First-principles data

mBJ predicts that CoCaCr4O8 in F-43m, #216 (remark: not the ground state) has a maximum site-projected spin moment of 2.805 μB.

DFT-PBE gives gray antimony (Sb) (-0.75% uniaxial strain along [1-100]) a lowest optical-branch frequency at the BZ center (negative for an imaginary mode) of 102.2 cm-1.